Calculated properties

4H-SiC in P6₃mc, vacant C site adjacent to a vacant Si site, 4H polytype, charge -1, spin 1/2, on the quasi-cubic site of C and the quasi-cubic site of Si, about Cs symmetry, nucleus: Si with 4 C at 1.78 to 1.91 Å, 3.69 Å from the atom with the most spin, mean of 2 alike
functional: r2SCAN on HSE06 geometries
net spin within the atom's Voronoi cell: -0.001 electrons

Si-I, substitutional Al dopant adjacent to the Cr interstitial, charge 0, spin 5/2, about C3v symmetry, nucleus: Si with 4 Si at 2.36 Å, 4.53 Å from the atom with the most spin, mean of 3 alike
functional: HSE06 hybrid DFT
net spin within the atom's Voronoi cell: 0.008 electrons
integrated s spin density inside the atomic PAW sphere: 0.001 electrons
N_p↑ − N_p↓ in the atom's PAW sphere: 0.001 electrons
d-orbital spin population in the atom's PAW sphere: 0.001 electrons

beta-Si₃N₄, P on the Si site adjacent to a vacant N site, charge +1, spin 1/2, on the N site with 3 Si at a mean 1.74 Å, about C1 symmetry, nucleus: Si with 3 N at 1.73 to 1.75 Å, 2.96 Å from the atom with the most spin
functional: DD-PBE0 on HSE06 geometries
remark: this charge is never the stable one
net spin within the atom's Voronoi cell: 0.194 electrons

α-quartz SiO2 in P3221, Y on Si's site, charge +1, spin 1, about C1 symmetry, nucleus: Si with 4 O at 1.59 to 1.67 Å, 3.94 Å from the atom with the most spin
functional: DD-PBE0 on HSE06 geometries
remark: a lower, rearranged state exists
net spin within the atom's Voronoi cell: -0.008 electrons

monoclinic HfO2 in P21/c, Ti on Hf's site next to a vacancy of O, charge +1, spin 1/2, on the O site with 3 Hf at a mean 2.08 Å, about C1 symmetry, nucleus: Hf with 7 O at 2.06 to 2.27 Å, 3.32 Å from the atom with the most spin
functional: r2SCAN on HSE06 geometries
net spin within the atom's Voronoi cell: 0.004 electrons